LaNiRhB2C in I-4m2, No. 119
functional: r2SCAN meta-GGA
bulk modulus B0: 189 GPa

Ca2RuPt3Si4 in P-4m2, No. 115
functional: r2SCAN meta-GGA
bulk modulus B0: 145 GPa

Y4AuAsTe2 in P2/m, No. 10
functional: r²SCAN+rVV10
bulk modulus B0: 69 GPa

Sr4Sb2S in Cmce
functional: r²SCAN+rVV10
bulk modulus B0: 35 GPa

La2CoAgC in P4/mmm, No. 123
functional: r2SCAN meta-GGA
bulk modulus B0: 85 GPa

CaAlO(BO3) in Ccc2
functional: r2SCAN meta-GGA
bulk modulus B0: 94 GPa

Sr2PtInO6 in P21/c, No. 14
functional: r2SCAN meta-GGA
bulk modulus B0: 155 GPa

CaRhPt in Imma, No. 74
functional: r2SCAN meta-GGA
bulk modulus B0: 145 GPa